{"compound": "S vacancy near the a-HfO₂/monolayer-WS₂ interface", "system": "1.5 Å from interface 2 on the monolayer WS₂ side, 3-fold W-coordinated site", "method": "TASK", "remark": "one site in one model; shallow levels aren't counted", "energetically favored charge state with EF at the top of the valence band of monolayer WS₂ [e]": 0.00, "stable defect charge at EC − EF = 0 in 1L WS₂ [e]": -1}